Calculated properties

According to LAK, orthorhombic HfZrTi2N4 in Cmme (remark: doubtful: it includes the strain energy of another functional's geometry) has a formation energy from the elements of -1.8 eV/atom. According to PBE, monoclinic Al2PAs in Cm has a formation energy from the elements of -0.6 eV/atom. At the PBE level, cubic PdTe2 (palladium ditelluride) in Pa-3 shows a formation energy from the elements of -0.3 eV/atom. In experiments on PdTe2 (P-3m1), the formation enthalpy is -75.75 kJ/mol (298.15 K, solution calorimetry). According to BLYP, tetragonal AlTaO4 (aluminum orthotantalate) in P-4m2 (remark: doubtful: it includes the strain energy of another functional's geometry) has a formation energy from the elements of -2.9 eV/atom.